DFT results

Within EAM (force field), the Ti-Pt-Pd compound TiPt6Pd in P4/mmm, no. 123 is found to have a wavenumber of the lowest-lying optical phonon at the Brillouin zone centre (negative if imaginary) of 66.54 cm⁻¹. the scandium tungsten oxide Sc6WO12 in R-3, no. 148 (in the unit cell of Ti6WO12) was studied in PBEsol+U, where its calculated minimum vertical band gap equals 3.215 eV. the strontium hafnium oxide Sr2Hf3O8 in C2/m, no. 12 (under an applied pressure of 1.5 GPa) was studied in MACE-MPA-0 (machine-learned potential), where its atomic volume equals 15.2 Å3/atom. Within PET-OMat-S (machine-learned potential), Zn4SSe3 in P3m1, no. 156 (under an applied pressure of 4.5 GPa) is found to have a wavenumber of the lowest-lying optical phonon at the Brillouin zone centre (negative if imaginary) of 40.65 cm⁻¹.